| formula | space group | theory | result |
|---|---|---|---|
| C₈H₁₀N₄OS₂ | P2₁ | r2SCAN+rVV10 | C44 2.6 GPa; C55 4.0 GPa; C66 6.0 GPa; C15 -0.7 GPa; C25 -1.6 GPa; C35 -2.6 GPa |
| In₂(C₂O₄)(SeO₃)₂·4H₂O | P1̄ | r2SCAN+rVV10 | C24 -3.7 GPa; C25 1.7 GPa; C26 5.6 GPa; C34 -17.9 GPa; C35 1.1 GPa; C36 4.1 GPa |
| intermetallic YScNi₂Zn | Imm2 | DFT (r2SCAN) | C11 165 GPa; C12 85.1 GPa; C13 76.4 GPa; C22 160 GPa; C23 63.9 GPa; C33 156 GPa |
| FeTe2 | Pa-3 | DFT (r2SCAN) | C11 88.7 GPa; C12 9.7 GPa; C44 35.1 GPa |